First-principles data

compound; system; functional; remark; result
reaction H2* + Cl* → HCl* + H* on Si-terminated C54-TiSi2(111) precovered with 10.3 Cl per nm²; 1.36 nm² of surface per periodic cell; harmonic transition-state theory on optB88-vdW//rev-vdW-DF2; "the same calculation in rev-vdW-DF2 missed its lab check on clean surfaces' barriers; the surface itself rearranges; the layer rearranges into a lower form than its reference; an adsorbed state may be short-lived; the layer has a lower arrangement that the search missed; the barrier may be far too high, as the path may not begin at the reactant's lowest pose; may include a further rebuilding of the surface; a lower path, on which other bonds change too, may exist"; "log10 of the forward reaction rate per site in s⁻¹ at unit coverages and 200 °C -7.7; log10 of the forward reaction rate per site in s⁻¹ at unit coverages and 300 °C -4.8; log10 of the forward reaction rate per site in s⁻¹ at unit coverages and 400 °C -2.7; log₁₀(k_−1/s⁻¹), reverse step, per site with θ = 1 for each reacting adsorbate, T = 300 °C -0.9"
elementary step CH3OH* → CH3O* + H* on (CH3)3CN-covered Mo(110) with 2.9 preadsorbed (CH3)3CN per nm²; 1.75 nm² of surface per periodic cell; harmonic transition-state theory on rev-vdW-DF2; this method missed its lab check on clean surfaces' barriers; "log10 k_fwd (s⁻¹) at 200 °C 12.0; log10 k_fwd (s⁻¹) at 300 °C 12.2; log10 k_fwd (s⁻¹) at 400 °C 12.3; log₁₀(k_−1/s⁻¹), reverse step, per site with θ = 1 for each reacting adsorbate, T = 300 °C -2.8"
reaction Ir(EtCp)(chd)* + H* → Ir(chd)* + EtCpH* on Ir(211) precovered with 5.5 H per nm²; 1.82 nm² cell, EtCpH: 1-ethylcyclopentadiene, chd: 1,3-cyclohexadiene; harmonic transition-state theory on optB88-vdW//rev-vdW-DF2; "the same calculation in rev-vdW-DF2 missed its lab check on clean surfaces' barriers; an adsorbate's ring lies on the surface, and has nearly left its metal; may be too fast, as any rise to the separated fragments isn't counted"; "log10 of the forward reaction rate per site in s⁻¹ at unit coverages and 200 °C -2.5; log10 of the forward reaction rate per site in s⁻¹ at unit coverages and 300 °C 0.4; log10 of the forward reaction rate per site in s⁻¹ at unit coverages and 400 °C 2.5"
reaction Co(iPr-amd)2* → Co(iPr-amd)* + iPr-amd* on Si-terminated CoSi2(111) precovered with 5.4 Cl per nm²; 1.49 nm² cell, iPr-amd: N,N'-diisopropylacetamidinate; harmonic transition-state theory on optB88-vdW//rev-vdW-DF2; "the same calculation in rev-vdW-DF2 missed its lab check on clean surfaces' barriers; includes a transfer of charge that depends on the cell, and is probably overstated; a lower path may have been missed; may be too fast, as any rise to the separated fragments isn't counted"; "log10 k_fwd (s⁻¹) at 200 °C -13.1; log10 k_fwd (s⁻¹) at 300 °C -8.9; log10 k_fwd (s⁻¹) at 400 °C -6.0"
dissociation step *CHCCHCO → *CHCCH + *CO on the (110) facet of RuAl terminated by both Al and Ru; -; harmonic transition-state theory on RPBE//rev-vdW-DF2; -; "log10 k_fwd (s⁻¹) at 200 °C 8.9; log10 k_fwd (s⁻¹) at 300 °C 9.7; log10 k_fwd (s⁻¹) at 400 °C 10.3; log₁₀(k_−1/s⁻¹), reverse step, per site with θ = 1 for each reacting adsorbate, T = 300 °C 3.3; reactive sticking coefficient at 300 °C (log10) 0.0"
reaction TaI* → Ta* + I* on Si-terminated TaSi2(10-12) precovered with 15.7 Si per nm²; 1.53 nm² of surface per periodic cell; harmonic transition-state theory on r2SCAN+rVV10//rev-vdW-DF2; "the same calculation in rev-vdW-DF2 missed its lab check on clean surfaces' barriers; the surface itself rearranges; the layer rearranges into a lower form than its reference; counts from the reactant's rearranged layer; the top may be too high, as its layer is in a higher form than the reactant's; the layer is metastable"; "log10 k_fwd (s⁻¹) at 200 °C 1.6; log10 k_fwd (s⁻¹) at 300 °C 3.4; log10 k_fwd (s⁻¹) at 400 °C 4.7"
dissociation step *CH3N(CH)CH2 → *CH3NCH2 + *CH on the (111) facet of Pt; -; harmonic transition-state theory on optB88-vdW//rev-vdW-DF2; the same calculation in rev-vdW-DF2 missed its lab check on barriers; "log10 k_fwd (s⁻¹) at 200 °C -0.5; log10 k_fwd (s⁻¹) at 300 °C 1.8; log10 k_fwd (s⁻¹) at 400 °C 3.4; log₁₀(k_−1/s⁻¹), reverse step, per site with θ = 1 for each reacting adsorbate, T = 300 °C 1.5"
conversion of adsorbed Mo(NH2)I4 to adsorbed Mo(HI)(NH)I3 on Mo/N-terminated β-Mo2N(001); -; harmonic transition-state theory on optB88-vdW//rev-vdW-DF2; "the same calculation in rev-vdW-DF2 missed its lab check on barriers; close to its periodic image, so may depend on the cell's size; only an estimate, as no saddle converged"; "log10 k_fwd (s⁻¹) at 200 °C -2.8; log10 k_fwd (s⁻¹) at 300 °C 0.3; log10 k_fwd (s⁻¹) at 400 °C 2.5"
elementary step HCHO* → HCO* + H* on CH2CHCHCH2-covered Ru(0001) with 2.0 preadsorbed CH2CHCHCH2 per nm²; 1.02 nm² of surface per periodic cell; harmonic transition-state theory on r2SCAN+rVV10//rev-vdW-DF2; the same calculation in rev-vdW-DF2 missed its lab check on clean surfaces' barriers; "log10 k_fwd (s⁻¹) at 200 °C 12.8; log10 k_fwd (s⁻¹) at 300 °C 12.9; log10 k_fwd (s⁻¹) at 400 °C 12.9"
reaction HfNCl* + H* → HfN* + HCl* on Hf/N-terminated HfN(100); -; harmonic transition-state theory on rev-vdW-DF2; "this method missed its lab check on barriers; freeing the products takes more than this barrier; the path's real top is probably higher; only an estimate, as no saddle converged; a reactant or product has no intact minimum"; "log10 of the forward reaction rate per site in s⁻¹ at unit coverages and 200 °C -17.0; log10 of the forward reaction rate per site in s⁻¹ at unit coverages and 300 °C -11.5; log10 of the forward reaction rate per site in s⁻¹ at unit coverages and 400 °C -7.7"
CH3CNC(CH2)CH2* → CH3CNC(CH)CH2* + H* on Al/Cu-terminated θ-CuAl2(101); -; harmonic transition-state theory on optB88-vdW//rev-vdW-DF2; "the same calculation in rev-vdW-DF2 missed its lab check on barriers; the surface itself rearranges"; "log10 k_fwd (s⁻¹) at 200 °C -2.4; log10 k_fwd (s⁻¹) at 300 °C 0.3; log10 k_fwd (s⁻¹) at 400 °C 2.2; log₁₀(k_−1/s⁻¹), reverse step, per site with θ = 1 for each reacting adsorbate, T = 300 °C 4.9"
reaction Ti(CH3CH(CH3)O)4* → Ti(CH3CH(CH3)O)3* + CH3CH(CH3)O* on Si/Ti-terminated Ti5Si3(0001); -; harmonic transition-state theory on rev-vdW-DF2; "this method missed its lab check on barriers; the program warned about an electronic state"; "log10 k_fwd (s⁻¹) at 200 °C 9.2; log10 k_fwd (s⁻¹) at 300 °C 9.9; log10 k_fwd (s⁻¹) at 400 °C 10.3; log₁₀(k_−1/s⁻¹), reverse step, per site with θ = 1 for each reacting adsorbate, T = 300 °C -5.9; reactive sticking coefficient at 300 °C (log10) 0.0"
HF* to F* + H* step over Si-terminated tetragonal MoSi2(112) pre-covered by F at 16.9 per nm²; 1.24 nm² of surface per periodic cell; harmonic transition-state theory on r2SCAN+rVV10//rev-vdW-DF2; "the same calculation in rev-vdW-DF2 missed its lab check on clean surfaces' barriers; the surface itself rearranges; the layer has a lower arrangement that the search missed; the barrier may be too high, as the path starts above the reactants' lowest state; the layer rearranges into a higher form than its reference, and a lower one may exist; may include a further rebuilding of the surface"; "log10 k_fwd (s⁻¹) at 200 °C 2.7; log10 k_fwd (s⁻¹) at 300 °C 4.2; log10 k_fwd (s⁻¹) at 400 °C 5.2"
dissociation of adsorbed CH3CHCHN(CH3)CH3 into adsorbed N(CH3)2 and CH3CHCH on Ni/Si-terminated NiSi(010) (lattice parameters b < a < c); -; harmonic transition-state theory on r2SCAN+rVV10//rev-vdW-DF2; the same calculation in rev-vdW-DF2 missed its lab check on barriers; "log10 k_fwd (s⁻¹) at 200 °C 6.9; log10 k_fwd (s⁻¹) at 300 °C 8.2; log10 k_fwd (s⁻¹) at 400 °C 9.1; log₁₀(k_−1/s⁻¹), reverse step, per site with θ = 1 for each reacting adsorbate, T = 300 °C 0.8; reactive sticking coefficient at 300 °C (log10) 0.0"
AlH3(N(CH3)3)* → AlH3* + N(CH3)3* on Rh(111) precovered with 11.9 Al per nm²; 1.01 nm² of surface per periodic cell; harmonic transition-state theory on r2SCAN+rVV10//rev-vdW-DF2; "the same calculation in rev-vdW-DF2 missed its lab check on clean surfaces' barriers; the barrier may be too high, as the path starts above the reactants' lowest state; the saddle has no imaginary mode on a rigid slab; the surface itself rearranges; the layer rearranges into a higher form than its reference, and a lower one may exist; the search may have missed a lower arrangement of the layer; the saddle is mainly another motion than the bond's breaking; the slab's lower magnetic state isn't used; may be too fast, as any rise to the separated fragments isn't counted; further bonds break past the saddle"; "log10 k_fwd (s⁻¹) at 200 °C 9.0; log10 k_fwd (s⁻¹) at 300 °C 9.5; log10 k_fwd (s⁻¹) at 400 °C 9.9; reactive sticking coefficient at 300 °C (log10) 0.0"
the reaction SiHCl3* → SiHCl2* + Cl* on Si-terminated Mo3Si(110) precovered with 5.9 I per nm²; 1.35 nm² cell; harmonic transition-state theory on RPBE//rev-vdW-DF2; "the layer rearranges into a higher form than its reference, and a lower one may exist; only an estimate, as no saddle converged; the reactant is unbound in this method, so this means little"; "log10 k_fwd (s⁻¹) at 200 °C -23.5; log10 k_fwd (s⁻¹) at 300 °C -17.5; log10 k_fwd (s⁻¹) at 400 °C -13.2"
SiH3N(CH3)2* ⟶ SiH2N(CH3)2* + H* on a 17.7 nm⁻² Pt-precovered, Si-terminated PtSi(011) surface (b < a < c); 1.58 nm² of surface per periodic cell; harmonic transition-state theory on RPBE//rev-vdW-DF2; "an adsorbed state may be short-lived; it may split as it lands; the saddle has no imaginary mode on a rigid slab; may be too fast, as any rise to the separated fragments isn't counted"; "log10 k_fwd (s⁻¹) at 200 °C 12.2; log10 k_fwd (s⁻¹) at 300 °C 12.2; log10 k_fwd (s⁻¹) at 400 °C 12.2"
the reaction CH2C(C)CH2* → CH2C(C)CH* + H* on Al-terminated D023-ZrAl3(110); -; harmonic transition-state theory on RPBE//rev-vdW-DF2; -; "log10 k_fwd (s⁻¹) at 200 °C -1.8; log10 k_fwd (s⁻¹) at 300 °C 0.8; log10 k_fwd (s⁻¹) at 400 °C 2.6; log₁₀(k_−1/s⁻¹), reverse step, per site with θ = 1 for each reacting adsorbate, T = 300 °C 0.7"
Co(CH2CHCH2)(CO)3* → Co(CH2CHCH)(CO)3* + H* on Si-precovered Co/Si-terminated CoSi(100) (14.1 Si/nm²); 1.56 nm² of surface per periodic cell; harmonic transition-state theory on r2SCAN+rVV10//rev-vdW-DF2; "the same calculation in rev-vdW-DF2 missed its lab check on clean surfaces' barriers; the surface itself rearranges; the slab's lower magnetic state isn't used"; "log10 k_fwd (s⁻¹) at 200 °C 1.6; log10 k_fwd (s⁻¹) at 300 °C 3.7; log10 k_fwd (s⁻¹) at 400 °C 5.2; reactive sticking coefficient at 300 °C (log10) -7.5"
reaction Al(N(CH3)2)(Cp)* → Al(N(CH3)2)* + (Cp)* on Al-terminated Ni2Al3(10-11); -; harmonic transition-state theory on RPBE//rev-vdW-DF2; -; "log10 k_fwd (s⁻¹) at 200 °C 7.6; log10 k_fwd (s⁻¹) at 300 °C 8.6; log10 k_fwd (s⁻¹) at 400 °C 9.4; log₁₀(k_−1/s⁻¹), reverse step, per site with θ = 1 for each reacting adsorbate, T = 300 °C 6.1"
reaction Ir(acac)(CO)* → Ir(acac)* + CO* on Si-terminated IrSi(011) (axes b < a < c); acac: acetylacetonate; harmonic transition-state theory on rev-vdW-DF2; this method missed its lab check on barriers; "log10 k_fwd (s⁻¹) at 200 °C -2.9; log10 k_fwd (s⁻¹) at 300 °C -0.2; log10 k_fwd (s⁻¹) at 400 °C 1.7; log₁₀(k_−1/s⁻¹), reverse step, per site with θ = 1 for each reacting adsorbate, T = 300 °C 7.8"
CH2NCH2* → CH2NCH* + H* step on the (001) face of Al/Cu-terminated η2-CuAl, indexed with b < c < a; -; harmonic transition-state theory on optB88-vdW//rev-vdW-DF2; "the same calculation in rev-vdW-DF2 missed its lab check on barriers; only an estimate, as no saddle converged"; "log10 k_fwd (s⁻¹) at 200 °C 4.0; log10 k_fwd (s⁻¹) at 300 °C 5.6; log10 k_fwd (s⁻¹) at 400 °C 6.7; log₁₀(k_−1/s⁻¹), reverse step, per site with θ = 1 for each reacting adsorbate, T = 300 °C 8.3"
reaction SiCH3* → CH3* + Si* on Si-terminated NbSi2(10-12) precovered with 9.8 C per nm²; 1.53 nm² of surface per periodic cell; harmonic transition-state theory on optB88-vdW//rev-vdW-DF2; "the same calculation in rev-vdW-DF2 missed its lab check on clean surfaces' barriers; the surface itself rearranges; the layer rearranges into a lower form than its reference; the layer has a lower arrangement that the search missed; counts from the reactant's rearranged layer; the top may be too high, as its layer is in a higher form than the reactant's; the search may have missed a lower arrangement of the layer; may include a further rebuilding of the surface; the layer is metastable"; "log10 k_fwd (s⁻¹) at 200 °C -5.4; log10 k_fwd (s⁻¹) at 300 °C -2.3; log10 k_fwd (s⁻¹) at 400 °C -0.1"
dissociation of cyclo[C(CH3)CH2CH2CH2CH2]* into cyclo[C(CH3)CH2CH2CH2CH]* and H* on Sc/Si-terminated ScSi(010) (c < a < b setting); -; harmonic transition-state theory on RPBE//rev-vdW-DF2; -; "log10 k_fwd (s⁻¹) at 200 °C 6.6; log10 k_fwd (s⁻¹) at 300 °C 7.7; log10 k_fwd (s⁻¹) at 400 °C 8.5; log₁₀(k_−1/s⁻¹), reverse step, per site with θ = 1 for each reacting adsorbate, T = 300 °C 6.9"